Calculated properties

Calculations on 3R-MoS2 with r²SCAN+D3(BJ) yield a lattice constant a of 3.171 Å, a lattice constant c of 18.44 Å, a mass per unit volume of 4.965 g/cm^3, an average nearest-neighbor distance of 2.400 Å and an average distance from Mo to its 6 nearest neighbors of 2.401 Å. As measured, it has a = 3.166 Å (3R-MoS2 type) and a density of 5.0098 g/cm³ (3R, single crystal). With rev-vdW-DF2, we obtain for ZrTiCl4Br4 (space group P-1) (2 + 2 superlattice) (remark: doubtful) a reciprocal of the direction-averaged inverse hole effective mass of 1.321 m0. With DFT (LDA), we obtain for AlB2-type HfB2 a ΔHf of -1.2 eV/atom. When it is measured, the formation enthalpy is -329 kJ/mol (298 K). With PBEsol+DMFT, we obtain for MnCoSi (space group Pnma) a calculated band gap Eg of 0.0 eV. With WC, we obtain for TiRhCu2Ni2 (space group P-4m2) (2 + 2 superlattice) (remark: doubtful: the average over energy may be far from the value at the Fermi level itself, and can even change the other way) a density of states within about 0.4 eV of the Fermi energy of 0.904 states/eV per atom. Calculations on ordered WSi0.5Ge1.5 (space group Amm2, No. 38) with DFT-PBEsol yield a ΔHf of -0.1 eV/atom. Calculations on the lutetium scandium selenide LuScSe4 (space group P4/nmm, No. 129) (m/n superlattice, m = 2, n = 2) with DFT-r2SCAN yield a mass per unit volume of 6.993 g/cm^3, an average nearest-neighbor distance of 2.838 Å, a lattice constant a of 3.982 Å, a lattice constant c of 16.05 Å, an average distance from Lu to its 9 nearest neighbors of 2.958 Å and an average distance from Sc to its 9 nearest neighbors of 2.907 Å. Calculations on ordered Zr0.5Ti0.5Ni2 (space group Cmmm, No. 65) with TM yield a density of states within about 0.4 eV of the Fermi energy of 0.935 states/eV per atom. With DFT-r2SCAN, we obtain for Cu2InAlS2Se2 (space group P1) an average electron effective mass of 0.15 m0. Calculations on Bi1 Cl2 O4 Pb1 Sb1 Sn1 (space group Cm, No. 8) (m/n superlattice, m = 2, n = 2) with PBE0@PBE yield a calculated band gap Eg of 3.2 eV. With PET-OMat-S (machine-learned potential), we obtain for intermetallic Pt5Sn (space group Cmmm, No. 65) a Voigt–Reuss–Hill shear modulus of 36.31 GPa, an isotropic Young's modulus in the Voigt–Reuss–Hill (VRH) scheme of 102.9 GPa, a VRH Poisson's ratio of 0.417, an isotropic aggregate VP of 3.710 km s⁻¹, an isotropic aggregate VS of 1.399 km s⁻¹ and an elastic Debye temperature θD of 186.3 K. With BEEF-vdW, we obtain for P1 S2 Sc3 (space group Immm, No. 71) a density of states within about 0.4 eV of the Fermi energy of 0.457 states/eV per atom.